DFT results

## Ga5AlSb6 [P3m1], at a pressure of 4.5 GPa
r2SCAN meta-GGA results
hole eff. mass (directional harmonic avg.): 0.115 m_e

## ordered Cd0.75Mg0.25Te0.5Se0.5 [Pm]
DFT (PBEsol) results
hole eff. mass (directional harmonic avg.): 0.216 m_e

## Ga2AlN3 [P3m1], at a pressure of 3 GPa
PW91 results
hole eff. mass (directional harmonic avg.): 0.621 m_e

## SnSe2, sheet
PW91 results
hole eff. mass (directional harmonic avg.): 0.392 m_e

## ordered AlAs0.25Sb0.75 [I-42m], +1.2% biaxial strain parallel to (001)
SCAN results
hole eff. mass (directional harmonic avg.): 0.194 m_e
energy relative to the unstrained structure: 2.262 meV/atom
average in-plane stress (σxx + σyy)/2 (tensile > 0): 1.096 GPa

## AlB5N6 [R32], uniaxial strain ∥ [11-20]: -0.8%
PBE+D3(BJ) results
hole eff. mass (directional harmonic avg.): 1.006 m_e
energy relative to the unstrained structure: 1.307 meV/atom
uniaxial stress σ (positive in tension): -5.328 GPa

## ordered CsPbCl1.5Br1.5 [P-4m2], at a pressure of 1 GPa
PBE+D3 results
hole eff. mass (directional harmonic avg.): 0.124 m_e

## Y3Ga2N5 [R-3m]
DFT (PBE) results
hole eff. mass (directional harmonic avg.): 0.400 m_e

## PbGeO2 [Cm], lattice parameters set to SnGeO2 values
rev-vdW-DF2 results
remark: doubtful
hole eff. mass (directional harmonic avg.): 2.056 m_e

## MnZnAl4Te8 [C2]
DFT (PBEsol) results
hole eff. mass (directional harmonic avg.): 0.309 m_e
largest local spin magnetic moment μ_spin: 4.091 μB

## ZrSSe, nanosheet, ε_biax = -1.5% in plane
WC results
hole eff. mass (directional harmonic avg.): 0.184 m_e
energy relative to the unstrained structure: 5.159 meV/atom
avg. in-plane σ2D (tension > 0): -1.409 N/m

## ScSi2TaO8 [I-4]
DFT (PBE) results
hole eff. mass (directional harmonic avg.): 1.504 m_e